Within r2SCAN+U, VSrO3 (space group No. 11) is found to have a b-axis hole effective mass of 0.56 m_0, a m_h at 8° to the (100) plane normal of 6.4 m_0 and a hole eff. mass (8° from c) of 30 m_0.

Within r²SCAN, Na2TbMoO8P (space group No. 73) is found to have a ΔH_f of -2.71 eV atom⁻¹.

Within r²SCAN, IrRu2V5 (space group No. 139) is found to have a ΔH_f of -0.40 eV atom⁻¹.

VFrTe2 (space group No. 15) was studied in r2SCAN+rVV10, where its average atomic basin volume of francium from Bader analysis equals 45.6 Å3, its average atomic basin volume of vanadium from Bader analysis equals 14.1 Å3 and its average atomic basin volume of tellurium from Bader analysis equals 51.4 Å3.

Within r²SCAN, Al9Pd2Mg (space group No. 141) is found to have a ρλ figure of merit along the worst transport axis of 24.1 ×10⁻¹⁶ Ω m².

Within r²SCAN, AlFe2Si (space group No. 225) is found to have a saturation magnetisation μ_0M_s of 0.097 T and a spin polarization ratio at the Fermi level of -54 %.

Within r²SCAN, SnRhZnS4 (space group No. 74) is found to have a per-atom electron population of the occupied Sn(5p) states of 1.9, a per-atom electron population of the occupied S(3p) states of 4.7 and a barycentre of the filled part of the S 3p band referenced to the Fermi energy of -4.68 eV.

PtPuGeH (space group No. 187) was studied in r²SCAN, where its ΔH_f equals -0.77 eV atom⁻¹.

Within r²SCAN, Cd2HgTl3F9 (space group No. 164) is found to have an electron effective mass for density of states calculations of 2.3 m_0, an effective density of states at the conduction band edge at 300 K of 8.8e+19 cm⁻³, an E_CB2 − E_CB1 of 0.78 eV, a m_h* of 1.1 m_0, a hole density-of-states effective mass of 7.0 m_0 and a valence band effective density of states N_v at 300 K of 4.6e+20 cm⁻³.

Within HSE, PbCPH6Br3 (space group No. 6) is found to have a computed smallest valence-to-conduction band separation at the same k-point of 2.45 eV, a computed band-gap energy (incl. SOC) of 1.24 eV and a computed minimum vertical band gap in the presence of SOC of 1.24 eV.

RhAuTe4 (space group No. 12) was studied in r2SCAN+rVV10, where its absorption cross section per particle volume (C_abs/V) for a small sphere immersed in water, 400 to 700 nm equals 14 μm²/μm³ and its absorption cross section per particle volume (C_abs/V) for a small sphere immersed in water, 700 to 1350 nm equals 3.0 μm²/μm³.

Within r²SCAN, Ir2LaSi (space group No. 63) is found to have an ε_2^inter(3 eV) of 17 and an ε_2^inter(5 eV) of 7.9.

Within r²SCAN, Yb2InGe2 (space group P4/mbm) is found to have a per-atom electron population of the occupied In(5p) states of 1.9, a barycentre of the filled part of the In 5p band referenced to the Fermi energy of -2.97 eV, a per-atom electron population of the occupied Ge(4s) states of 1.2, a barycentre of the filled part of the Ge 4s band referenced to the Fermi energy of -8.62 eV, a per-atom electron population of the occupied Ge(4p) states of 2.8 and a barycentre of the filled part of the Ge 4p band referenced to the Fermi energy of -2.70 eV.

Li2MgVF6 (space group R3) was studied in r2SCAN + spin-orbit coupling, where its magnetic anisotropy energy density equals 0.0057 MJ/m³, its anisotropy energy E_ani equals 0.0037 meV per magnetic atom and its spin contribution to the magnetization equals 0.34 T.

Cu3SrP2 (space group No. 12) was studied in r²SCAN, where its unscreened intraband plasma energy equals 2.82 eV, its lowest bare plasma energy over all polarisations equals 1.73 eV, its lowest-energy plasmon equals 15.56 eV, its solar absorptivity of the opaque material equals 57 %, its visible light transmission (VLT) through a 10 nm film equals 30 % and its width of the energy range where the principal components of Re ε differ in sign equals 0.00 eV.

AgPtPdSc (space group No. 47) was studied in r²SCAN, where its ΔH_f equals -0.79 eV atom⁻¹.

Within HSE, FeCuSr2O6 (space group No. 123) is found to have a magnitude of the largest Fe magnetic moment within atomic spheres of 3.40 Bohr magnetons, a magnitude of the largest Cu magnetic moment within atomic spheres of 0.19 Bohr magnetons and a magnitude of the largest O magnetic moment within atomic spheres of 0.11 Bohr magnetons.

Within r²SCAN, Al8Rh2Mn (space group No. 71) is found to have a shortest Mn–Al bond length of 2.58 angstrom and a shortest Rh–Al bond length of 2.59 angstrom.

whewellite (CaC2O4·H2O) was studied in r2SCAN+rVV10 shifted to the HSE06 gap, where its lowest photon energy with direct absorption coefficient α_dir ≥ 1 μm⁻¹ equals 5.34 eV, its computed energy difference ΔE (absorption onset minus band gap) equals 0.02 eV, its lowest photon energy with direct absorption coefficient α_dir ≥ 10 μm⁻¹ equals 6.46 eV, its linear absorption coefficient (direct transitions, 589 nm) equals 0.00 per μm and its η_max of an ideal 0.5 μm thick solar cell (direct transitions only) equals 0.0 %.

Within r2SCAN+rVV10, PbZnSn2Cl8 (space group P-1) is found to have a shortest Zn–Cl bond length of 2.39 angstrom, a shortest Sn–Cl bond length of 2.57 angstrom and a shortest Pb–Cl bond length of 2.88 angstrom.

Ba3Ga2Sn2 (space group Immm) was studied in r²SCAN, where its NN Ga–Ga separation equals 2.44 angstrom, its shortest Ga–Sn bond length equals 2.76 angstrom and its shortest Ba–Ga bond length equals 3.60 angstrom.

Ti6Sn2Sb (space group P-62m) was studied in r²SCAN, where its width of the energy range where the principal components of Re ε differ in sign equals 0.00 eV and its interband ε_2 averaged over 800–2500 nm equals 40.

Within r²SCAN, Zr2Rh5In (space group Pbam) is found to have an average atomic basin volume of zirconium from Bader analysis of 12.2 Å3, an average atomic basin volume of rhodium from Bader analysis of 17.5 Å3 and an average atomic basin volume of indium from Bader analysis of 15.6 Å3.

Within r²SCAN, CrY6Ge2S14 (space group No. 1) is found to have a 45 component of the elastic stiffness tensor in Voigt notation of 1.0 GPa, a 46 component of the elastic stiffness tensor in Voigt notation of 3.4 GPa and a 56 component of the elastic stiffness tensor in Voigt notation of 0.0 GPa.

Al4ZnCu3Ca2 (space group No. 115) was studied in r²SCAN, where its ε_2^inter(3 eV) equals 6.4 and its ε_2^inter(5 eV) equals 5.0.

Rh6Mo5V (space group No. 71) was studied in r²SCAN, where its unscreened plasma frequency equals 6.76 eV, its Fermi velocity v_F (rms) equals 6.53 ×10⁵ m/s, its ρλ equals 7.43 ×10⁻¹⁶ Ω m², its smallest principal plasma frequency equals 6.52 eV, its maximum plasma frequency equals 7.10 eV and its electrical resistivity times electron mean free path (ρ·λ) for transport along the best axis equals 6.72 ×10⁻¹⁶ Ω m².

CaH2P2O7 (space group C2/c) was studied in r²SCAN, where its 44 component of the elastic stiffness tensor in Voigt notation equals 41.5 GPa, its 55 component of the elastic stiffness tensor in Voigt notation equals 42.1 GPa, its 66 component of the elastic stiffness tensor in Voigt notation equals 27.3 GPa, its 15 component of the elastic stiffness tensor in Voigt notation equals -37.0 GPa, its 25 component of the elastic stiffness tensor in Voigt notation equals 4.1 GPa and its 35 component of the elastic stiffness tensor in Voigt notation equals -7.0 GPa.

perovskite CaZrS3 (space group Pnma) was studied in r²SCAN, where its K_0 equals 75 GPa.

Within r²SCAN, Ru3FeSi2 (space group No. 123) is found to have an unscreened plasma frequency of 4.69 eV, a Fermi velocity v_F (rms) of 5.91 ×10⁵ m/s, a ρλ of 14.9 ×10⁻¹⁶ Ω m², a smallest principal plasma frequency of 1.94 eV, a maximum plasma frequency of 5.57 eV and an electrical resistivity times electron mean free path (ρ·λ) for transport along the best axis of 10.5 ×10⁻¹⁶ Ω m².

Within r²SCAN, CrK3O3F3 (space group No. 146) is found to have a ΔH_f of -2.44 eV atom⁻¹.

Within r²SCAN, ZnNiTi2 (space group No. 99) is found to have a K_0 of 141 GPa.

Within r²SCAN, SrSi6N8 (space group No. 44) is found to have a shortest Si–N bond length of 1.67 angstrom and a shortest Sr–N bond length of 2.68 angstrom.